A Zn atom (bonded to 5 O; 2.47 Å from the defect) at an O vacancy (charge +2; the missing O was bonded to 1 In, 1 Ga and 2 Zn; nearest metals Zn at 1.9 Å, Ga at 2.4 Å, Zn at 2.5 Å, In at 2.6 Å and Ga at 3.4 Å) in a-InGaZnO$_{4}$ was studied in HSE06 on r2SCAN geometries (remark: such values missed their lab check; a learned potential made the glass; includes a lasting rearrangement of the glass), where its electric quadrupole interaction constant C_Q(⁶⁷Zn) equals 11.4 MHz.
Within HSE06 on r2SCAN geometries, a Zn atom (bonded to 4 O; 3.64 Å from the defect) at interstitial H (charge -1; as a hydroxyl; nearest metals Zn at 2.3 Å, In at 2.5 Å, In at 2.8 Å, Zn at 2.8 Å and Ga at 3.1 Å) in amorphous In-Ga-Zn-O (In:Ga:Zn = 1:1:2) (remark: such values missed their lab check; a learned potential made the glass; it may ionize in a larger cell; metals trap two of the electrons, and in HSE06 such forms are almost never as stable as charge +1; includes a lasting rearrangement of the glass) is found to have an electric quadrupole interaction constant C_Q(⁶⁷Zn) of 13.5 MHz.
A Zn atom (bonded to 5 O at 2.01 to 2.28 Å) in In-Zn-O in the amorphous phase (In:Zn at. ratio 1:3) (no defects, quench #4) was studied in HSE06 on r2SCAN geometries (remark: such values missed their lab check; a learned potential made the glass; the sign means little, as η is near 1), where its electric quadrupole interaction constant C_Q(⁶⁷Zn) equals -14.6 MHz.
A Zn atom (bonded to 3 O; to 4 O without the defect; 1.54 Å from the defect) at an O vacancy (charge 0; the missing O was bonded to 2 Ga and 1 Zn; nearest metals Zn at 1.5 Å, Ga at 1.6 Å, Ga at 2.3 Å, Ga at 2.5 Å and Ga at 3.4 Å) in amorphous In-Ga-Zn-O (In:Ga:Zn = 2:1:1) was studied in r2SCAN (remark: such values missed their lab check; a learned potential made the glass), where its electric quadrupole interaction constant C_Q(⁶⁷Zn) equals -6.9 MHz and its quadrupolar asymmetry parameter η$_{Q}$ equals 0.69.